Calculated properties

PBEsol gives C grain boundary diffusion along the Σ9 (114)[11̄0] symmetric tilt boundary in fcc Rh (remark: the same calculation in r2SCAN missed its lab check) a segregation energy from its most stable site in bulk Rh (negative if bound) of -0.55 eV.

RPBE predicts that H diffusion along the coincidence interface of Rh(111) with TiN(001) (matched at 16:11 surface cells, rotated by 4.3°, TiN strained by 2.4% and -0.8%) (remark: the same calculation in r2SCAN missed its lab check; an idealized interface) has a segregation energy from its most stable site in bulk Rh (negative if bound) of -0.23 eV.

r2SCAN predicts that H diffusion along the coincidence interface of Rh(111) with bcc Ta(110) (matched at 6:5 surface cells, rotated by 19.5°, Ta strained by -0.4% and -2.4%) (remark: this method missed its lab check; an idealized interface; metastable, as the host can rebuild around the defect; the defect probably lies lower away from the interface) has a segregation energy from its most stable site in bulk Rh (negative if bound) of -0.15 eV.

PBEsol predicts that Sc diffusion along the coincidence interface of Rh(111) with O-terminated α-quartz SiO2(0001) (matched at 13:4 surface cells, rotated by 13.9°, SiO2 strained by -1.5% and -1.5%) (remark: the same calculation in r2SCAN missed its lab check; an idealized interface; metastable, as the host can rebuild around the defect) has a segregation energy from its most stable site in bulk Rh (negative if bound) of -2.74 eV.